First-principles data

DFT (r2SCAN) run on a-Ga-Zn-O (cation ratio Ga:Zn = 5:1), O atom (bonded to 4 Ga; to 3 Ga without the defect; 2.92 Å from the defect) at an O vacancy (charge 0; the missing O was bonded to 3 Ga; nearest metals Ga at 1.4 Å, Ga at 1.5 Å, Ga at 2.1 Å, Ga at 3.2 Å and Ga at 3.3 Å) (remark: not checked against measurements; a learned potential made the glass; with the core hole its sign may differ) finished: initial-state O 1s binding-energy shift (relative to its element's mean in the defect-free film) = 0.37 eV, initial-state O 1s binding-energy shift (relative to the same atom without the defect) = 0.33 eV
DFT (r2SCAN) run on a-In–Ga–Zn–O with cation ratio In:Ga:Zn = 1:4:1, O atom (bonded to 2 In and 2 Ga; 3.22 Å from the defect) at interstitial H (charge -1; as H on metal; nearest metals In at 1.9 Å, In at 2.0 Å, Zn at 2.8 Å, In at 2.9 Å and Ga at 3.2 Å) (remark: not checked against measurements; a learned potential made the glass; usually not the lowest form at this charge; without the cell's charged background, about 0.2 eV higher per unit of positive charge; with the core hole its sign may differ) finished: initial-state O 1s binding-energy shift (relative to its element's mean in the defect-free film) = 0.14 eV, initial-state O 1s binding-energy shift (relative to the same atom without the defect) = -0.21 eV
DFT (r2SCAN) run on amorphous In-Ga-Zn oxide (In:Ga:Zn = 2:1:1), O atom (bonded to 2 In and 1 Zn; 2.87 Å from the defect) at an O vacancy holding two H (charge 0; as two H on metals; the missing O was bonded to 3 In and 1 Zn; nearest metals In at 2.0 Å, In at 2.2 Å, In at 2.3 Å, Zn at 3.1 Å and Ga at 3.6 Å) (remark: not checked against measurements; a learned potential made the glass; with the core hole its sign may differ) finished: initial-state O 1s binding-energy shift (relative to its element's mean in the defect-free film) = -0.61 eV, initial-state O 1s binding-energy shift (relative to the same atom without the defect) = 0.11 eV
DFT (r2SCAN) run on a-InGaZnO4 (cooling rate 270 K/ps), O atom (neighbours Zn at 1.91 Å (which has 5 O), Zn at 2.03 Å (3 O), In at 2.09 Å (5 O), Zn at 2.36 Å (5 O); 2.6 Å from the defect) at interstitial H (charge -1; as H on metal; nearest metals Zn at 1.6 Å, In at 1.8 Å, Zn at 3.0 Å, Ga at 3.2 Å and In at 3.3 Å) (remark: not checked against measurements; a learned potential made the glass; usually not the lowest form at this charge; includes a lasting rearrangement of the glass; without the cell's charged background, about 0.2 eV higher per unit of positive charge; with the core hole its sign may differ) finished: initial-state O 1s binding-energy shift (relative to its element's mean in the defect-free film) = -1.03 eV, initial-state O 1s binding-energy shift (relative to the same atom without the defect) = -0.85 eV
DFT (r2SCAN) run on a-Ga-Zn-O (cation ratio Ga:Zn = 2:1), O atom (bonded to 2 Ga and 1 Zn; 3.90 Å from the defect) at an O vacancy holding one H (charge +1; as H on metal; the missing O was bonded to 3 Ga; nearest metals Ga at 1.8 Å, Ga at 2.0 Å, Ga at 2.3 Å, Ga at 3.3 Å and Zn at 3.4 Å) (remark: not checked against measurements; a learned potential made the glass; without the cell's charged background, about 0.2 eV higher per unit of positive charge; with the core hole its sign may differ) finished: initial-state O 1s binding-energy shift (relative to its element's mean in the defect-free film) = 0.18 eV, initial-state O 1s binding-energy shift (relative to the same atom without the defect) = 0.06 eV
DFT (r2SCAN) run on a-In–Ga–Zn–O with cation ratio In:Ga:Zn = 10:1:1, O atom (neighbours Ga at 1.89 Å (which has 4 O), In at 2.14 Å (5 O), In at 2.26 Å (5 O), Zn at 2.28 Å (4 O); 2.5 Å from the defect) at an O vacancy holding one H (charge +1; as H on metal; the missing O was bonded to 2 In, 1 Ga and 1 Zn; nearest metals In at 2.1 Å, Zn at 2.2 Å, In at 2.2 Å, Ga at 2.4 Å and In at 3.6 Å) (remark: not checked against measurements; a learned potential made the glass; without the cell's charged background, about 0.2 eV higher per unit of positive charge; with the core hole its sign may differ) finished: initial-state O 1s binding-energy shift (relative to its element's mean in the defect-free film) = 0.77 eV, initial-state O 1s binding-energy shift (relative to the same atom without the defect) = 0.67 eV
DFT (r2SCAN) run on a-In–Ga–Zn–O with cation ratio In:Ga:Zn = 4:2:3, O atom (bonded to 3 In and 1 Zn; 3.77 Å from the defect) at an O vacancy (charge 0; the missing O was bonded to 4 In; nearest metals In at 2.2 Å, In at 2.2 Å, In at 2.4 Å, In at 2.4 Å and In at 3.1 Å) (remark: not checked against measurements; a learned potential made the glass; with the core hole its sign may differ) finished: initial-state O 1s binding-energy shift (relative to its element's mean in the defect-free film) = -0.58 eV, initial-state O 1s binding-energy shift (relative to the same atom without the defect) = -0.04 eV
DFT (r2SCAN) run on a-Ga-Zn-O (cation ratio Ga:Zn = 1:5), O atom (bonded to 1 Ga and 2 Zn; 3.93 Å from the defect) at interstitial H (charge +1; as a hydroxyl; nearest metals Zn at 2.4 Å, Zn at 2.4 Å, Zn at 2.6 Å, Zn at 2.8 Å and Zn at 2.8 Å) (remark: not checked against measurements; a learned potential made the glass; includes a lasting rearrangement of the glass; without the cell's charged background, about 0.2 eV higher per unit of positive charge; with the core hole its sign may differ) finished: initial-state O 1s binding-energy shift (relative to its element's mean in the defect-free film) = -0.11 eV, initial-state O 1s binding-energy shift (relative to the same atom without the defect) = 0.07 eV
DFT (r2SCAN) run on a-In-Zn-O (cation ratio In:Zn = 1:5), O atom (bonded to 1 In and 3 Zn; 3.16 Å from the defect) at interstitial H (charge +1; as a hydroxyl; nearest metals Zn at 2.5 Å, Zn at 2.5 Å, Zn at 2.5 Å, Zn at 2.6 Å and Zn at 2.7 Å) (remark: not checked against measurements; a learned potential made the glass; without the cell's charged background, about 0.2 eV higher per unit of positive charge; with the core hole its sign may differ) finished: initial-state O 1s binding-energy shift (relative to its element's mean in the defect-free film) = 0.24 eV, initial-state O 1s binding-energy shift (relative to the same atom without the defect) = 0.10 eV
DFT (r2SCAN) run on a-In–Ga–Zn–O with cation ratio In:Ga:Zn = 4:1:1, O atom (bonded to 4 In; 3.27 Å from the defect) at an O vacancy holding one H (charge +1; as H on metal; the missing O was bonded to 2 In and 1 Ga; nearest metals In at 2.0 Å, In at 2.2 Å, Ga at 2.9 Å, In at 3.3 Å and In at 3.9 Å) (remark: not checked against measurements; a learned potential made the glass; includes a lasting rearrangement of the glass; without the cell's charged background, about 0.2 eV higher per unit of positive charge; with the core hole its sign may differ) finished: initial-state O 1s binding-energy shift (relative to its element's mean in the defect-free film) = 0.21 eV, initial-state O 1s binding-energy shift (relative to the same atom without the defect) = 0.03 eV
DFT (r2SCAN) run on a-In-Ga-O (cation ratio In:Ga = 1:1), O atom (bonded to 2 In and 1 Ga; 3.00 Å from the defect) at an O vacancy holding one H (charge +1; as H on metal; the missing O was bonded to 2 In and 2 Ga; nearest metals In at 2.2 Å, Ga at 2.4 Å, Ga at 2.4 Å, In at 2.8 Å and Ga at 3.4 Å) (remark: not checked against measurements; a learned potential made the glass; without the cell's charged background, about 0.2 eV higher per unit of positive charge; with the core hole its sign may differ) finished: initial-state O 1s binding-energy shift (relative to its element's mean in the defect-free film) = -0.27 eV, initial-state O 1s binding-energy shift (relative to the same atom without the defect) = 0.18 eV
DFT (r2SCAN) run on a-In–Ga–Zn–O with cation ratio In:Ga:Zn = 3:1:2, O atom (bonded to 1 In and 2 Zn; to 1 In and 4 Zn without the defect; 2.96 Å from the defect) at an O vacancy (charge +2; the missing O was bonded to 2 In, 1 Ga and 1 Zn; nearest metals In at 2.1 Å, In at 2.3 Å, Ga at 2.4 Å, Zn at 2.9 Å and Ga at 3.3 Å) (remark: not checked against measurements; a learned potential made the glass; includes a lasting rearrangement of the glass; without the cell's charged background, about 0.2 eV higher per unit of positive charge; with the core hole its sign may differ) finished: initial-state O 1s binding-energy shift (relative to its element's mean in the defect-free film) = -0.17 eV, initial-state O 1s binding-energy shift (relative to the same atom without the defect) = -0.10 eV
DFT (r2SCAN) run on a-In-Zn-O (cation ratio In:Zn = 1:1), O atom (bonded to 3 In and 1 Zn; 3.29 Å from the defect) at interstitial H (charge -1; as H on metal; nearest metals Zn at 1.8 Å, In at 1.9 Å, Zn at 2.0 Å, Zn at 3.0 Å and In at 3.1 Å) (remark: not checked against measurements; a learned potential made the glass; it may ionize in a larger cell; usually not the lowest form at this charge; without the cell's charged background, about 0.2 eV higher per unit of positive charge; with the core hole its sign may differ) finished: initial-state O 1s binding-energy shift (relative to its element's mean in the defect-free film) = 0.59 eV, initial-state O 1s binding-energy shift (relative to the same atom without the defect) = 0.06 eV
DFT (r2SCAN) run on a-In–Ga–Zn–O with cation ratio In:Ga:Zn = 5:1:3, O atom (bonded to 2 In, 1 Ga and 1 Zn; 2.69 Å from the defect) at an O vacancy holding one H (charge -1; as H on metal; the missing O was bonded to 1 Ga and 2 Zn; nearest metals In at 1.6 Å, In at 1.8 Å, Zn at 1.9 Å, Zn at 3.5 Å and In at 3.6 Å) (remark: not checked against measurements; a learned potential made the glass; it may ionize in a larger cell; metals trap two of the electrons, and in HSE06 such forms are almost never as stable as charge +1; without the cell's charged background, about 0.2 eV higher per unit of positive charge; with the core hole its sign may differ) finished: initial-state O 1s binding-energy shift (relative to its element's mean in the defect-free film) = 0.02 eV, initial-state O 1s binding-energy shift (relative to the same atom without the defect) = -0.06 eV
DFT (r2SCAN) run on a-In-Zn-O (cation ratio In:Zn = 1:3), O atom (bonded to 3 In and 1 Zn; 3.97 Å from the defect) at interstitial H (charge -1; as H on metal; nearest metals Zn at 1.6 Å, Zn at 1.7 Å, In at 2.7 Å, Zn at 2.7 Å and In at 2.8 Å) (remark: not checked against measurements; a learned potential made the glass; usually not the lowest form at this charge; without the cell's charged background, about 0.2 eV higher per unit of positive charge; with the core hole its sign may differ) finished: initial-state O 1s binding-energy shift (relative to its element's mean in the defect-free film) = -0.12 eV, initial-state O 1s binding-energy shift (relative to the same atom without the defect) = 0.03 eV
DFT (r2SCAN) run on a-In-Zn-O (cation ratio In:Zn = 1:2), O atom (bonded to 4 Zn; 3.07 Å from the defect) at interstitial H (charge -1; as a hydroxyl; nearest metals In at 2.6 Å, Zn at 2.7 Å, In at 2.8 Å, Zn at 2.8 Å and Zn at 2.9 Å) (remark: not checked against measurements; a learned potential made the glass; metals trap two of the electrons, and in HSE06 such forms are almost never as stable as charge +1; includes a lasting rearrangement of the glass; without the cell's charged background, about 0.2 eV higher per unit of positive charge; with the core hole its sign may differ) finished: initial-state O 1s binding-energy shift (relative to its element's mean in the defect-free film) = -0.56 eV, initial-state O 1s binding-energy shift (relative to the same atom without the defect) = 0.01 eV
DFT (r2SCAN) run on a-In–Ga–Zn–O with cation ratio In:Ga:Zn = 2:1:2, O atom (bonded to 1 In and 3 Zn; 3.80 Å from the defect) at interstitial H (charge +1; as a hydroxyl; nearest metals Ga at 2.4 Å, In at 2.4 Å, In at 2.7 Å, Zn at 2.8 Å and Zn at 3.0 Å) (remark: not checked against measurements; a learned potential made the glass; without the cell's charged background, about 0.2 eV higher per unit of positive charge; with the core hole its sign may differ) finished: initial-state O 1s binding-energy shift (relative to its element's mean in the defect-free film) = -0.35 eV, initial-state O 1s binding-energy shift (relative to the same atom without the defect) = 0.07 eV
DFT (r2SCAN) run on a-In–Ga–Zn–O with cation ratio In:Ga:Zn = 1:1:4, O atom (bonded to 1 Ga and 3 Zn; 2.85 Å from the defect) at an O vacancy (charge +2; the missing O was bonded to 1 In and 3 Zn; nearest metals Zn at 2.0 Å, Zn at 2.3 Å, In at 2.4 Å, Zn at 2.6 Å and Zn at 3.3 Å) (remark: not checked against measurements; a learned potential made the glass; without the cell's charged background, about 0.2 eV higher per unit of positive charge; with the core hole its sign may differ) finished: initial-state O 1s binding-energy shift (relative to its element's mean in the defect-free film) = -0.10 eV, initial-state O 1s binding-energy shift (relative to the same atom without the defect) = 0.28 eV